Calculated properties

1. Si(100)-2×1:H, with a single H on every dimer atom, reaction Si-H* + SiHCl3 → Si-SiHCl2* + HCl, 1.18 nm² cell: HSE06-D3(BJ)//r2SCAN+rVV10 (remark: r2SCAN+rVV10 missed its lab check on barriers) transition-state energy relative to the adsorbed state 1.91 eV, TS energy relative to separated reactants 1.45 eV
2. OH-terminated α-cristobalite SiO2(101), 4.9 single SiOH/nm², reaction O-Hf(NEtMe)3* + HCOOH → O-Hf(NEtMe)2(O2CH)* + HNEtMe (co-reactant's ligand exchange; following O-H* + Hf(NEtMe)4 → O-Hf(NEtMe)3* + HNEtMe; the grafted Hf is bonded to one O and one OH of the surface), 1.63 nm² cell: rev-vdW-DF2//r2SCAN+rVV10 (remark: r2SCAN+rVV10 missed its lab check on barriers; a higher saddle may lie on the way; a lower path may exist; the saddle may be that of another motion) forward reaction barrier from the adsorbed state 0.52 eV, transition state energy with respect to the isolated reactants -0.17 eV
3. clean Si0.5Ge0.5(001)-(2×1) surface, pseudomorphically strained to Si (−2.0% strain), reaction PH3(g) → PH2* + H* (dissociative adsorption) at the two atoms of one dimer (bare Ge and bare Ge), 2.36 nm² cell: rev-vdW-DF2//r2SCAN+rVV10 (remark: r2SCAN+rVV10 missed its lab check on barriers; one random arrangement of the alloy; the adsorbed state is at another site) forward reaction barrier from the adsorbed state 1.25 eV